r2SCAN predicts that tetragonal PdRh2Si [P4/mmm] has a reflectance (λ = 450 nm) of 56 %, a reflectance (λ = 550 nm) of 60 %, a reflectance (λ = 633 nm) of 64 % and a reflectance (λ = 650 nm) of 65 %.

r2SCAN gives tetragonal GaPdRh [I4mm] a reflectance (λ = 450 nm) of 47 %, a reflectance (λ = 550 nm) of 60 %, a reflectance (λ = 633 nm) of 65 % and a reflectance (λ = 650 nm) of 64 %.